DFT results

| formula | space group | theory | hole effective mass along a direction 10° from [1−10] [m_e] | hole effective mass along a direction 11° from [110] [m_e] |
|---|---|---|---|---|
| CaY2Si3O10 | P-1 | DFT-r2SCAN | 3.4 | 13 |